DFT results

LDA (VWN) predicts that Sn in Fm-3m (remark: doubtful: it includes the strain energy of another functional's geometry) has an energy relative to the diamond structure of 23.29 meV/atom.